compound & symmetry & functional & result \\
\hline
InGa3Sb4 & P-43m & r²SCAN+rVV10 & elongation of the Wulff shape 1; equilibrium morphology flatness 1; average surface energy γ$_{avg}$ of the Wulff particle 0.64 J m⁻²; 5 nm particle formation energy -0.035 eV atom⁻¹; sphericity Ψ of the equilibrium particle shape 0.92 \\
rhombohedral perovskite AlPrO$_{3}$ & - & DFT-r2SCAN & elongation of the Wulff shape 1; equilibrium morphology flatness 1; fraction of the Wulff shape covered by the predominant {hkl} family 35 %; average surface energy γ$_{avg}$ of the Wulff particle 1.62 J m⁻²; 5 nm particle formation energy -3.419 eV atom⁻¹; sphericity Ψ of the equilibrium particle shape 0.96 \\
cubic Cd$_{4}$Te$_{3}$Se & P$\bar{4}$3m & r²SCAN+rVV10 & elongation of the Wulff shape 1; equilibrium morphology flatness 1; fraction of the Wulff shape covered by the predominant {hkl} family 93 %; average surface energy γ$_{avg}$ of the Wulff particle 0.39 J m⁻²; 5 nm particle formation energy -0.454 eV atom⁻¹; sphericity Ψ of the equilibrium particle shape 0.92 \\
orthorhombic IrSc$_{3}$O & Cmcm & DFT-r2SCAN & elongation of the Wulff shape 1.12; equilibrium morphology flatness 1.06; fraction of the Wulff shape covered by the predominant {hkl} family 26 %; average surface energy γ$_{avg}$ of the Wulff particle 1.40 J m⁻²; 5 nm particle formation energy -1.602 eV atom⁻¹; sphericity Ψ of the equilibrium particle shape 0.95 \\